Simulation summary

compound, symmetry, case, method, remark, surface energy per unit area [J/m2]
beta-RbCO2(010) slab, -, 5.6 Å film, SevenNet-0+D3(BJ) (machine-learned potential), -, 1.3
Au8Co(100) slab, I4/mmm, 13.0 Å film, r²SCAN, not the ground state; doubtful: the reference from which the result counts may be unsound, 1.1
Zr4TiZn, Cmmm, "(010) surface, 12.9 Å film", HSE, doubtful: it includes the strain energy of another functional's geometry, 1.7
AlIr2W(110) slab, P4/mmm, 8.0 Å film, SCAN+rVV10, doubtful: it includes the strain energy of another functional's geometry, 3.6